Simulation summary

r²SCAN+rVV10 shifted to the HSE06 gap run on triclinic C6H10N4O4 (P-1, triclinic) finished: refractive index n at 31° from [100] (λ = 589 nm) = 1.48, refractive index n at 9° from [010] (λ = 589 nm) = 1.81, refractive index at 19° from [001] at a wavelength of 589 nm = 2.01